Calculated properties

Q: What does PBEsol give for rhombohedral SnSi6C7 (R3m)?
A: The reciprocal of the direction-averaged inverse hole effective mass is 0.610 m_0, the shear modulus (VRH average) is 159.8 GPa, the Young's modulus (Voigt–Reuss–Hill average) is 380.3 GPa, the elastic stiffness c11 is 438.0 GPa and the elastic stiffness c12 is 106.4 GPa.